Calculated properties

crystal & system & method & remark & σ$_{ion}$ (total, electron impact, 8 eV) [Å²] & σ$_{ion}$ (total, electron impact, 10 eV) [Å²] & σ$_{ion}$ (total, electron impact, 12 eV) [Å²] & σ$_{ion}$ (total, electron impact, 15 eV) [Å²] & σ$_{ion}$ (total, electron impact, 20 eV) [Å²] & σ$_{ion}$ (total, electron impact, 30 eV) [Å²] \\
\hline
gaseous HfCpBr2 & name: dibromo(cyclopentadienyl)hafnium & binary-encounter-Bethe (BEB) theory on Hartree-Fock orbitals with an ωB97M-V threshold & not checked against measurements; Hartree-Fock's electronic state may differ from DFT's & 0.224 & 0.598 & 1.78 & 5.00 & 10.1 & 16.8 \\
gaseous MoCp2H2 & name: bis(cyclopentadienyl)dihydridomolybdenum & binary-encounter-Bethe (BEB) theory on Hartree-Fock orbitals with an ωB97M-V threshold & not checked against measurements; Hartree-Fock's electronic state may differ from DFT's & 0.514 & 1.28 & 3.28 & 6.34 & 12.1 & 20.5 \\
gaseous W(CO)2(PH3) & name: dicarbonyl(phosphine)tungsten & binary-encounter-Bethe (BEB) theory on Hartree-Fock orbitals with an ωB97M-V threshold & not checked against measurements; Hartree-Fock's electronic state may differ from DFT's & 0.473 & 1.93 & 3.21 & 4.94 & 8.40 & 13.3 \\
gaseous GeCl(NMe2)2 & name: chlorobis(dimethylamido)germanium & binary-encounter-Bethe (BEB) theory on Hartree-Fock orbitals with an ωB97M-V threshold & not checked against measurements; its ionization threshold is unsure & 0.0344 & 0.338 & 1.01 & 2.89 & 7.47 & 14.4 \\
gaseous Mo(acac) & name: (acetylacetonato)molybdenum & binary-encounter-Bethe (BEB) theory on Hartree-Fock orbitals with an ωB97M-V threshold & not checked against measurements; Hartree-Fock's electronic state may differ from DFT's; a ground state's spin is unsure & 0.946 & 1.67 & 2.67 & 4.28 & 7.75 & 13.1 \\
gaseous MoF & name: molybdenum monofluoride & binary-encounter-Bethe (BEB) theory on Hartree-Fock orbitals with an ωB97M-V threshold & not checked against measurements; Hartree-Fock's electronic state may differ from DFT's & 0.0138 & 0.342 & 0.814 & 1.61 & 2.92 & 4.57 \\
gaseous Ni(CO)3(NCMe) & name: (acetonitrile)tricarbonylnickel & binary-encounter-Bethe (BEB) theory on Hartree-Fock orbitals with an ωB97M-V threshold & not checked against measurements; its ionization threshold is unsure; Hartree-Fock's electronic state may differ from DFT's & 0.143 & 0.497 & 0.924 & 1.67 & 4.02 & 9.23 \\
gaseous SbEt2 & name: diethylantimony & binary-encounter-Bethe (BEB) theory on Hartree-Fock orbitals with an ωB97M-V threshold & not checked against measurements & 0.139 & 0.812 & 1.84 & 3.53 & 7.16 & 12.1 \\
gaseous AlHPh & name: hydrido(phenyl)aluminium & binary-encounter-Bethe (BEB) theory on Hartree-Fock orbitals with an ωB97M-V threshold & not checked against measurements & 0.207 & 0.822 & 1.95 & 3.89 & 7.39 & 12.2 \\
gaseous Al(OMe)2 & name: dimethoxoaluminium & binary-encounter-Bethe (BEB) theory on Hartree-Fock orbitals with an ωB97M-V threshold & not checked against measurements & 0.00612 & 0.339 & 0.655 & 1.71 & 3.89 & 7.42 \\
gaseous Hf(NMe2)2(NEtMe) & name: bis(dimethylamido)(ethylmethylamido)hafnium & binary-encounter-Bethe (BEB) theory on Hartree-Fock orbitals with an ωB97M-V threshold & not checked against measurements; Hartree-Fock's electronic state may differ from DFT's & 1.01 & 1.90 & 3.19 & 5.76 & 11.9 & 21.2 \\
gaseous HfEt(NMe2)2 & name: bis(dimethylamido)(ethyl)hafnium & binary-encounter-Bethe (BEB) theory on Hartree-Fock orbitals with an ωB97M-V threshold & not checked against measurements; Hartree-Fock's electronic state may differ from DFT's & 0.709 & 1.46 & 2.72 & 5.11 & 10.6 & 18.5 \\
gaseous Rh(MeCp)(CO) & name: carbonyl(methylcyclopentadienyl)rhodium & binary-encounter-Bethe (BEB) theory on Hartree-Fock orbitals with an ωB97M-V threshold & not checked against measurements; Hartree-Fock's electronic state may differ from DFT's; a ground state's spin is unsure & 0.314 & 0.966 & 1.98 & 3.88 & 7.95 & 14.4 \\
gaseous YCp3 & name: tris(cyclopentadienyl)yttrium & binary-encounter-Bethe (BEB) theory on Hartree-Fock orbitals with an ωB97M-V threshold & not checked against measurements; Hartree-Fock's electronic state may differ from DFT's & 0.193 & 1.74 & 4.12 & 7.56 & 14.9 & 25.8 \\
gaseous GeCl & name: chlorogermylidyne radical & binary-encounter-Bethe (BEB) theory on Hartree-Fock orbitals with an ωB97M-V threshold & not checked against measurements & 0.126 & 0.568 & 0.975 & 2.16 & 3.95 & 6.02 \\
gaseous IrCp(C4H6) & name: (butadiene)(cyclopentadienyl)iridium & binary-encounter-Bethe (BEB) theory on Hartree-Fock orbitals with an ωB97M-V threshold & not checked against measurements; Hartree-Fock's electronic state may differ from DFT's & 0.188 & 0.942 & 2.41 & 5.19 & 10.6 & 18.6 \\
gaseous Rh(NH3) & name: amminerhodium & binary-encounter-Bethe (BEB) theory on Hartree-Fock orbitals with an ωB97M-V threshold & not checked against measurements; Hartree-Fock's electronic state may differ from DFT's & 0.903 & 1.65 & 2.58 & 3.88 & 5.61 & 7.85 \\
gaseous Ag(PMe3) & name: (trimethylphosphine)silver & binary-encounter-Bethe (BEB) theory on Hartree-Fock orbitals with an ωB97M-V threshold & not checked against measurements; Hartree-Fock's electronic state may differ from DFT's & 1.91 & 2.78 & 3.59 & 4.93 & 8.19 & 13.0 \\
gaseous Nb(NEt2)2 & name: bis(diethylamido)niobium & binary-encounter-Bethe (BEB) theory on Hartree-Fock orbitals with an ωB97M-V threshold & not checked against measurements; Hartree-Fock's electronic state may differ from DFT's & 0.595 & 1.62 & 2.93 & 5.73 & 12.3 & 21.9 \\
gaseous Hf(SiMe3)(OMe)3 & name: trimethoxo(trimethylsilyl)hafnium & binary-encounter-Bethe (BEB) theory on Hartree-Fock orbitals with an ωB97M-V threshold & not checked against measurements; Hartree-Fock's electronic state may differ from DFT's & 0.0739 & 0.700 & 1.48 & 4.10 & 10.3 & 19.6 \\
gaseous W(C6H6)2 & name: bis(benzene)tungsten & binary-encounter-Bethe (BEB) theory on Hartree-Fock orbitals with an ωB97M-V threshold & not checked against measurements; Hartree-Fock's electronic state may differ from DFT's & 5.21 & 7.91 & 10.7 & 14.7 & 21.4 & 30.7 \\
gaseous SiF2(NiPr2) & name: (diisopropylamido)difluorosilicon & binary-encounter-Bethe (BEB) theory on Hartree-Fock orbitals with an ωB97M-V threshold & not checked against measurements & 0.0200 & 0.239 & 0.588 & 1.71 & 5.68 & 12.7 \\
gaseous Si(NEt2)(OMe)2 & name: (diethylamido)dimethoxosilicon & binary-encounter-Bethe (BEB) theory on Hartree-Fock orbitals with an ωB97M-V threshold & not checked against measurements & 0.161 & 0.492 & 0.958 & 2.59 & 7.26 & 15.0 \\
gaseous Ge(vinyl) & name: vinylgermanium & binary-encounter-Bethe (BEB) theory on Hartree-Fock orbitals with an ωB97M-V threshold & not checked against measurements & 0.307 & 0.865 & 1.80 & 3.12 & 5.07 & 7.55 \\
gaseous ZnEt2(NHMe2) & name: (dimethylamine)diethylzinc & binary-encounter-Bethe (BEB) theory on Hartree-Fock orbitals with an ωB97M-V threshold & not checked against measurements & 0.0131 & 0.516 & 1.19 & 3.09 & 7.78 & 14.9 \\
gaseous NbH2 & name: niobium dihydride & binary-encounter-Bethe (BEB) theory on Hartree-Fock orbitals with an ωB97M-V threshold & not checked against measurements; its ionization threshold is unsure; Hartree-Fock's electronic state may differ from DFT's & 0.0696 & 0.443 & 1.22 & 2.66 & 4.39 & 6.13 \\
gaseous SbMe & name: methylantimony & binary-encounter-Bethe (BEB) theory on Hartree-Fock orbitals with an ωB97M-V threshold & not checked against measurements & 0.0210 & 0.835 & 1.83 & 3.08 & 5.02 & 7.26 \\
gaseous HfEt(NMe2)3 & name: tris(dimethylamido)(ethyl)hafnium & binary-encounter-Bethe (BEB) theory on Hartree-Fock orbitals with an ωB97M-V threshold & not checked against measurements; Hartree-Fock's electronic state may differ from DFT's & 0.0151 & 0.669 & 1.92 & 4.71 & 11.7 & 22.2 \\
gaseous W(CO)(N2) & name: carbonyl(dinitrogen)tungsten & binary-encounter-Bethe (BEB) theory on Hartree-Fock orbitals with an ωB97M-V threshold & not checked against measurements; Hartree-Fock's electronic state may differ from DFT's; a ground state's spin is unsure & 0.229 & 0.826 & 1.82 & 3.09 & 5.11 & 8.25 \\
gaseous As(NH2)2 & name: diamidoarsenic & binary-encounter-Bethe (BEB) theory on Hartree-Fock orbitals with an ωB97M-V threshold & not checked against measurements & 0.196 & 0.578 & 1.11 & 2.19 & 4.03 & 6.68 \\
gaseous Mo(C6H6)(CO)2 & name: (benzene)dicarbonylmolybdenum & binary-encounter-Bethe (BEB) theory on Hartree-Fock orbitals with an ωB97M-V threshold & not checked against measurements; Hartree-Fock's electronic state may differ from DFT's & 0.389 & 1.72 & 3.06 & 5.21 & 9.45 & 16.4 \\
gaseous TaCl2Br2 & name: dibromodichlorotantalum & binary-encounter-Bethe (BEB) theory on Hartree-Fock orbitals with an ωB97M-V threshold & not checked against measurements; Hartree-Fock's electronic state may differ from DFT's & 0.0495 & 0.283 & 0.525 & 2.40 & 7.00 & 12.6 \\